We ran DFT (PBEsol) on Mn substituting for Fe (6-fold site) in La2Fe3 (space group P-3m1) (1 in 18) and found that its density of states within about 0.4 eV of the Fermi level is 1.266 states/eV per atom, its spin polarisation near the Fermi level is 2.35 %, its net spin moment of the cell is 22.14 μB and its largest spin moment on one atom is 1.647 μB.
We ran DFT (PBEsol) on Co6Pd (space group R-3m) and found that its density of states within about 0.2 eV of the Fermi level is 1.010 states/eV per atom, its spin polarisation near the Fermi level is -67.93 %, its shear modulus (Hill average) is 110.7 GPa, its Young's modulus (Hill average) is 286.6 GPa, its elastic constant C11 is 416.7 GPa and its elastic constant C12 is 155.4 GPa.
When a neutral Ga vacancy in BaSrGa4O8 (space group Imm2) (28-atom cell) is calculated with r2SCAN meta-GGA, the net spin moment of the cell is 3 μB and the largest spin moment on one atom is 0.725 μB.
We ran HSE06 hybrid DFT on a (110) slab of MoNb4Ta4 (space group I4/mmm) (13.8 Å thick) (remark: doubtful: it includes the strain energy of another functional's geometry) and found that its surface energy is 2.40 J/m².
We ran HSE06 hybrid DFT on KLiMnCl6 (space group P312) and found that its calculated widest gap near the Fermi level is 2.398 eV, its calculated gap between filled and empty levels is 2.398 eV and its largest spin moment on one atom is 3.243 μB.
When a neutral Cr vacancy in CrFeIr2 (space group Pmm2) (32-atom cell) is calculated with PBEsol+DMFT, the largest lasting moment of a d shell in the paramagnet is 0.967 μB and the largest instantaneous moment of a d shell is 2.100 μB.
When neutral antisite Zr on the Zn sublattice in O2ZnZr4 (space group P21/m) (simulation box of 28 atoms) is calculated with r2SCAN meta-GGA, the density of states within about 0.4 eV of the Fermi level is 0.486 states/eV per atom.
When C6Ge2Si5Sn3 (space group R3m) is calculated with r2SCAN+SOC, the density of states within about 0.4 eV of the Fermi level is 0.121 states/eV per atom.
We ran HSE06 hybrid DFT on neutral H in an interstitial position in AlAs6In6Sb (space group R3m) (simulation box of 42 atoms) and found that its calculated widest gap near the Fermi level is 0.258 eV and its calculated gap between filled and empty levels is 0.000 eV.
We ran TM on a neutral vacant Cs site in CsCuS (space group Cmcm) (simulation box of 36 atoms) and found that its calculated widest gap near the Fermi level is 1.631 eV and its calculated gap between filled and empty levels is 0.000 eV.
When Cd substituting for Ag in Cs3K2AgSb2 (space group R-3m) (1 in 4) is calculated with r2SCAN meta-GGA, the lattice constant a is 6.307 Å, the lattice constant c is 29.59 Å, the mean distance from the doped site to its 2 nearest neighbours is 2.728 Å and the change in volume per atom is 1.515 %.
When Y8ZnAl2 (space group C2/m) is calculated with SevenNet-l3i5 (machine-learned potential) (remark: doubtful: it relaxed to a cell whose proportions differ from the given one's by over 8%), the bulk modulus is 47 GPa.
When a neutral Sb interstitial in C2GeNb4Sb (space group P-6m2) (32-atom host supercell, chemical potentials taken from the elemental phases) is calculated with MACE-MPA-0 (machine-learned potential), the formation energy is 3.29 eV.
When a neutral In vacancy in Hf3Fe2In (space group P4/mmm) (24-atom cell, from the pure elements) is calculated with DFT-LDA (remark: doubtful: it includes the strain energy of another functional's geometry), the formation energy is 2.77 eV.
We ran PET-OMat-S (machine-learned potential) on CrCs4SSe3 (space group Cm) and found that its transverse speed of sound in a polycrystal is 1.189 km/s and its elastic Debye temperature is 114.5 K.
When Mn substituting for Zn (site 1 of 2) in Mg2Zn3O5 (space group Cm) (1 in 9) is calculated with DFT (PBEsol) (remark: doubtful: it relaxed to a cell whose proportions differ from the given one's by over 8%), the net spin moment of the cell is 5.001 μB and the largest spin moment on one atom is 4.269 μB.